| formula | space group | method | net spin moment [μ_B/atom] |
|---|---|---|---|
| AgCs₂Cl₂F₂ | Cmce, #64 | r²SCAN+rVV10 | 0.14 |
| Ti₂PaLi₂S₆ | C2/m, #12 | r²SCAN | 0.00 |
| HfMg₂Sc₄ | Cmmm, #65 | r²SCAN | 0.00 |
| Mn3(AsO4)(OH)4 | Pnma | r²SCAN+U | 0.00 |
| Fr2NaGdI6 | Fm-3m | r²SCAN+rVV10 | 0.70 |
| VNb₆Ta | Cmmm, #65 | r²SCAN | 0.00 |
| Fe₂Ba₃TeO₉ | P6₃mc, #186 | r²SCAN+U | 0.00 |
| IrK₂Rb₃O₆ | C2/m, #12 | r²SCAN | 0.17 |